DFT results

Formula  Space group  Case  Method  Remark  Result
Fe-Pt-Pd-Ni compound FePtPdNi  I-4m2  -  DFT-PBEsol  -  bulk modulus 224 GPa
Mo-Fe-Pt compound MoFe$_{4}$Pt  F-43m  neutral iron on the platinum site (Fe$_\text{Pt}$), relative to the pure elements, supercell of 24 atoms  PET-OMat-S (machine-learned potential)  -  defect formation energy 0.93 eV
double perovskite Ba$_{2}$YOsO$_{6}$  -  yttrium-site hafnium (Hf$_\text{Y}$), site fraction 1/4  DFT-PBEsol  not the ground state; doubtful: differences from other cells or methods may come from unequal k-meshes, smearings or other settings  largest spin moment on one atom 1.090 μB
ScSbSe$_{2}$Te  P1  -  DFT-r2SCAN  -  calculated widest gap near the Fermi level 0.421 eV; calculated gap between filled and empty levels 0.421 eV